Computed values

GaNi2Zr2Sb (I-42d) by r²SCAN+rVV10 => hole mass (harmonic mean over directions) 0.802 m_e